Computed values

ReSSe (P6$_3$mc, no. 186) by PBE+D3(BJ) (remark: without LO-TO splitting) => highest zone-center phonon 362 cm⁻¹
WCrGe$_2$Si$_2$ (Amm2, no. 38) by MACE-MPA-0 (machine-learned potential) (remark: without LO-TO splitting) => highest zone-center phonon 325 cm⁻¹